[GLLB-SC] LiBaGaP2 (space group #119): mean electron mass = 0.37 m_e
[GGA-PBE] CdHg2SeTe2 (space group P3m1), +3.6% shear strain between [1-100] and [11-20] (remark: without LO-TO splitting): top optical phonon = 148 cm-1
[r²SCAN] Si11C (space group Pm), +1% biaxial strain in the (001) plane: longest distance from Si to its first shell of neighbours = 2.471 Å, strain normal to the (001) plane = -0.362 %
[GGA-PBEsol] In5GaAs6 (space group P-4m2): volume = 27.3 Å³/atom
[GW (G₀W₀@PBE)] cubic SrF2 (space group Fm-3m): calculated smallest direct gap = 10.08 eV
[PBE+SOC] CsBi2 (space group Fd-3m) (remark: doubtful): density of states within about 0.2 eV of the Fermi level = 0.553 states/eV per atom
[SevenNet-0 (machine-learned potential)] NiCuSn (space group #156): energy of formation = 0.10 eV/atom
[r²SCAN] hcp Co (space group P63/mmc): net moment = 1.76 μB/atom; vs observed: saturation moment per atom = 1.716 μB
[PET-MAD-S 1.6 (machine-learned potential)] La2Pd3IrGa4 (space group P4mm): lowest optical phonon at the zone centre (negative if imaginary) = 32.77 cm⁻¹
[PET-OMat-S (machine-learned potential)] CuZnS2 (space group #115): elastic constant C44 = 29.80 GPa, Poisson's ratio (Hill average) = 0.376, longitudinal speed of sound in a polycrystal = 4.893 km/s, transverse speed of sound in a polycrystal = 2.179 km/s, elastic Debye temperature = 274.7 K
[PBE+D3(BJ)] Cd2PI (space group #156): volume = 31.3 Å³/atom
[GGA-PBE] MnCoNi2 (space group F-43m), on the lattice of PdCoNi2 (remark: doubtful): density of states within about 0.2 eV of the Fermi level = 1.347 states/eV per atom